formula & system & functional & remark & result \\
\hline
wurtzite-type Al₀.₇₅Sc₀.₂₅N with calcium substituted on 8.33% and zirconium on 8.33% of the cation sites & stress-free, one quasi-random Al28Sc12Zr4Ca4N48 cell & HSE06 on r2SCAN+rVV10 geometries & this method missed its lab check & theoretical bandgap energy (counting any defect levels) 3.13 eV \\
amorphous In-Ga-Zn oxide (In:Ga:Zn = 1:3:2) & O atom (bonded to 3 Ga and 1 Zn; 2.63 Å from the defect) at interstitial H (charge -1; as a hydroxyl; nearest metals Ga at 2.4 Å, Ga at 2.7 Å, Ga at 2.7 Å, In at 2.7 Å and In at 2.8 Å) & r2SCAN meta-GGA & not checked against measurements; a learned potential made the glass; metals trap two of the electrons, and in HSE06 such forms are almost never as stable as charge +1; without the cell's charged background, about 0.2 eV higher per unit of positive charge; with the core hole its sign may differ & initial-state contribution to the O 1s binding energy shift from the average over O atoms in the defect-free film -0.13 eV; initial-state chemical shift of the O 1s XPS binding energy from the same atom's defect-free value 0.10 eV \\